Computed values

Within HSE06, B on Al's site next to Li on Al's site in wurtzite AlN (space group P63mc) (charge -1, spin 1/2, about C1 symmetry, nucleus: N with 1 B at 1.60 Å and 2 Al at 1.95 to 1.96 Å, with the most spin) is found to have an isotropic part of the nitrogen-14 hyperfine tensor of 27.4 MHz, a ¹⁴N anisotropic hyperfine constant b (A∥ = a + 2b) of 36.9 MHz, a CQ(¹⁴N) of 4.82 MHz, a quadrupole asymmetry parameter of 0.45, an integrated spin magnetization in the atom's Voronoi volume of 0.782 electrons and a PAW-sphere s spin population of the atom of 0.020 electrons. Within r2SCAN+rVV10, CH4 on an initially clean (110) surface of InAs (adsorbed as the whole molecule, 0.64 per square nanometre) is found to have a minimum non-bonding separation of adsorbate C from surface In of 3.19 Å and a largest change in d(C–H) from the free to the adsorbed molecule of 0.004 Å. Within r2SCAN, a Ga atom (bonded to 5 O; to 4 O without the defect; 2.34 Å from the defect) at interstitial H (charge -1; as a hydroxyl; nearest metals Ga at 2.3 Å, Ga at 2.4 Å, In at 2.5 Å, Ga at 2.6 Å and In at 2.9 Å) in amorphous indium gallium zinc oxide with an atomic ratio of In:Ga:Zn = 1:2:1 (remark: not checked against measurements; a learned potential made the glass; metals trap two of the electrons, and in HSE06 such forms are almost never as stable as charge +1; includes a lasting rearrangement of the glass; without the cell's charged background, about 0.2 eV higher per unit of positive charge; with the core hole its sign may differ) is found to have an initial-state chemical shift of the Ga 1s binding energy from its mean in the defect-free film of -0.23 eV and an initial-state Ga 1s core-level binding energy shift relative to the same atom in the defect-free structure of -0.23 eV. Within LAK on r2SCAN geometries, a Zn atom (bonded to 4 O; 2.37 Å from the defect) at interstitial H (charge -1; as a hydroxyl; nearest metals Zn at 2.4 Å, In at 2.5 Å, Zn at 2.6 Å, In at 2.7 Å and Zn at 2.7 Å) in amorphous indium-zinc oxide (1:2 In:Zn) (remark: such values missed their lab check; a learned potential made the glass; it may ionize in a larger cell; metals trap two of the electrons, and in HSE06 such forms are almost never as stable as charge +1) is found to have a C_Q(⁶⁷Zn) of -12.4 MHz. An O atom (bonded to 3 In and 1 Zn; 2.53 Å from the defect) at interstitial H (charge -1; as a hydroxyl; nearest metals Zn at 2.4 Å, In at 2.6 Å, Ga at 2.6 Å, In at 2.7 Å and In at 2.9 Å) in amorphous indium gallium zinc oxide with an atomic ratio of In:Ga:Zn = 3:1:1 was studied in HSE06 on r2SCAN geometries (remark: such values missed their lab check; a learned potential made the glass; metals trap two of the electrons, and in HSE06 such forms are almost never as stable as charge +1; includes a lasting rearrangement of the glass), where its electric quadrupole coupling constant C_Q of the O-17 nucleus equals -2.32 MHz. Vacancy-mediated Fe diffusion in hexagonal vanadium mononitride (VN) (space group P-6m2) (on the V sublattice, in a pair with one V vacancy) was studied in PBEsol on r2SCAN geometries, where its magnetic moment of Fe at the transition state equals 1.78 Bohr magnetons. Within RPBE//r2SCAN+rVV10, the etch step *ReF4 + *F → ReF5(g) (the Re is an adatom, and takes F from the terrace) on Re(0001) with 8.6 F/nm² on the terrace (simulation cell with a 1.05 nm² cross-section parallel to the surface) (remark: not checked against measurements; the open-shell product is less sure; the reference surface relaxed to a lower form; the surface rearranged as it relaxed) is found to have a reaction energy with the separated products as the final state of 1.13 eV and a desorption energy of the volatile product of 1.04 eV. Pd substituting for Mo in cubic AlMo3 (space group Pm-3n) (rich limits from the elemental reference phases or the onset of spontaneous vacancy formation, neglecting secondary compound phases) was studied in RPBE on r2SCAN geometries (remark: not checked against measurements), where its defect formation energy of dissolved Pd, Mo-rich chemical potentials, bulk Pd reference equals 0.84 eV and its defect formation energy of dissolved Pd, Al-rich chemical potentials, bulk Pd reference equals 0.53 eV. the aqueous cleavage of the Si-Si bond of SiF2-Si on an edge of a ten-atom cage cut from silicon and capped with H, as on a (100) face (a cluster model of silicon) by acid hydrolysis with H3O⁺ (3 further explicit waters, etchant at 1 mol/L, associative path) was studied in LC-ωPBE-D3(BJ)/SMD//B3LYP-D4 (remark: this method missed its lab check; no saddle was found, so a constrained structure stands in for it; probably too high, as the hydronium must stay beside the bond), where its first transition-state free energy referenced to the reactants at infinite separation (silicon–oxygen bond formation, 25 °C) equals 71.6 kJ/mol and its relative free energy of TS3 with respect to the isolated reactants (Si-Si bond scission, at 25 °C) equals 154.8 kJ/mol. Within LAK on r2SCAN geometries, an O atom (bonded to 2 In, 1 Ga and 1 Zn; 2.78 Å from the defect) at an O vacancy (charge +2; the missing O was bonded to 2 In and 1 Zn; nearest metals In at 2.3 Å, In at 2.5 Å, Zn at 2.8 Å, Ga at 2.9 Å and Ga at 3.0 Å) in amorphous indium gallium zinc oxide with an atomic ratio of In:Ga:Zn = 2:1:3 (remark: such values missed their lab check; a learned potential made the glass) is found to have an electric quadrupole coupling constant C_Q of the O-17 nucleus of 4.26 MHz. Within r2SCAN with semicore states, an O atom (bonded to 2 In, 1 Ga and 1 Zn at 1.86 to 2.30 Å) in InGaZnO4 (amorphous, quench rate = 3 K/ps) (defect-free, melt-quenched sample 6) (remark: such values missed their lab check; a learned potential made the glass) is found to have an electric quadrupole coupling constant C_Q of the O-17 nucleus of -3.10 MHz. A Zn atom (bonded to 4 O; 3.96 Å from the defect) at an O vacancy (charge +2; the missing O was bonded to 3 In and 1 Zn; nearest metals In at 2.3 Å, In at 2.4 Å, In at 2.7 Å, Zn at 2.8 Å and Zn at 3.2 Å) in amorphous indium-zinc oxide (1:5 In:Zn) was studied in LAK on r2SCAN geometries (remark: such values missed their lab check; a learned potential made the glass), where its C_Q(⁶⁷Zn) equals 42.7 MHz. the decomposition of Co(CO)2* to Co(CO)* + CO* on AlCl-covered Al/Co-terminated CoAl(110) at 5.5 AlCl/nm² (0.91 nm² of surface per periodic cell) was studied in RPBE//rev-vdW-DF2 (remark: no saddle, as the path falls straight to the products), where its E_max(proposed path) − E(separately adsorbed products) equals 0.47 eV. Nb(110) slab, initially bare, with N surface coverage of 6.5 atoms per square nanometre (simulation cell with a 0.92 nm² cross-section parallel to the surface) was studied in r2SCAN+rVV10 (remark: a rebuilt layer, which a real surface needn't reach), where its mean QTAIM (Bader) atomic charge of added N bonded to 5 Nb equals -1.67 e and its r(N-Nb), average bond length for added N atoms bonded to 5 Nb equals 2.143 Å. N2H4* decomposition to NH2NH* + H* over Ru(10-15) in the presence of coadsorbed ethylcyclopentadienyl (EtCp) at 1.8 nm⁻² (1.69 nm² of surface per periodic cell) was studied in harmonic transition-state theory on optB88-vdW//rev-vdW-DF2 (remark: the same calculation in rev-vdW-DF2 missed its lab check on clean surfaces' barriers; any barrier to entering the layer is left out), where its decadic logarithm of the reactive sticking coefficient at 300 °C in the absence of blocking by the layer equals 0.0. Within r2SCAN ΔSCF on r2SCAN+rVV10 geometries, a C atom (bonded to 3 H and Si; one of 2 alike) of intact adsorbed SiMe2(NMe2)2 on (101)-oriented α-cristobalite SiO2 with 4.9 × 10¹⁴ surface F atoms/cm² (0.61 nm⁻² coverage) (remark: its lab check passed, but had no case like this) is found to have a C 1s binding energy (referenced to the vacuum level of the adsorbate-free surface, calibrated to one measured line) of 290.56 eV.